## Li2ThBr6 (P-31m)
MACE-MPA-0+D3(BJ) (machine-learned potential) results
volume per atom: 29.2 Å³/atom

## ZrIrCo (Imma)
r²SCAN results
volume per atom: 15.1 Å³/atom

## Cd2Zn2Pd4PtNi3Sc4 (Fmm2)
GGA-PBEsol results
volume per atom: 15.3 Å³/atom

## VNiO4 (C2/m)
GGA-PBEsol results
volume per atom: 10.7 Å³/atom

## Zr4SnC2Sb (P-6m2)
r2SCAN+SOC results
volume per atom: 18.1 Å³/atom

## Ga3NiMg2 (Cmcm)
GGA-PBEsol results
volume per atom: 15.8 Å³/atom

## PdLa2O2 (I4/mmm)
GGA-PBEsol results
volume per atom: 19.9 Å³/atom

## Pb3Ca2As3O12Br (P63/m)
LDA results
volume per atom: 14.8 Å³/atom